DFT results

Q: What does TASK give for S_O near the amorphous HfO$_2$/MoS$_2$ monolayer heterointerface (5.5 Å into the amorphous HfO2 from interface 2, at a site bonded to 3 Hf) (remark: one site in one model; a metastable level in HSE06; not converged with the cell's size; its depth differs with its charge; the same calculation in HSE06 missed its lab check)?
A: The Fermi level at the +4/+3 charge-state crossover, relative to the monolayer MoS$_2$ VBM is 1.59 eV and the Fermi level at the +3/+2 charge-state crossover, relative to the monolayer MoS$_2$ VBM is 0.46 eV.

Q: What does HSE06+D3(BJ) give for an O dangling bond (backed by one Si) near the interface of amorphous SiO$_2$ on monolayer MoS$_2$ (1.1 Å into the amorphous SiO2 from interface 1) (remark: one site in one model; a metastable level; includes a wider rearrangement of the stack; the defect moves or rebonds away from this site; this method missed its lab check)?
A: The Fermi level at the +1/0 charge-state crossover, relative to the monolayer MoS$_2$ VBM is 0.53 eV.

Q: What does r2SCAN+rVV10 give for an S vacancy with added NH near the interface of amorphous Al2O3 on monolayer MoS2 (1.5 Å into the monolayer MoS2 from interface 1) (remark: one site in one model; the passivant doesn't stay bonded at the defect; the same calculation in HSE06 missed its lab check)?
A: The Fermi level at the +2/+1 charge-state crossover, relative to the monolayer MoS$_2$ VBM is 0.06 eV and the Fermi level at the +2/0 charge-state crossover, relative to the monolayer MoS$_2$ VBM is 0.02 eV.

Q: What does r2SCAN+rVV10 give for the H-decorated V_N near the interface of h-BN on 1L MoS$_2$ (1.8 Å into the h-BN from interface 1) (remark: one site in one model; a metastable level in HSE06; includes a wider rearrangement of the stack; its depth differs with its charge; the same calculation in HSE06 missed its lab check)?
A: The Fermi level at the +2/+1 charge-state crossover, relative to the monolayer MoS$_2$ VBM is 1.02 eV and the Fermi level at the +1/0 charge-state crossover, relative to the monolayer MoS$_2$ VBM is 0.37 eV.